Formula; System; Method; Remark; net number of W atoms deposited per unit area per cycle at 400 °C [atoms/nm²]
thermal ALD of W on W(110) from WCl5, then N2H4; doses: 10 Pa for 2 s then 100 Pa for 10 s, with 5 s purges; a mean-field microkinetic model on RPBE//rev-vdW-DF2 (worse than guessing on published processes); "this model missed its lab check; saturation is unsure, as dense layers rebuild the surface; etching; that may be false, as this functional puts deposition too far uphill; etching may be this functional's error"; -0.43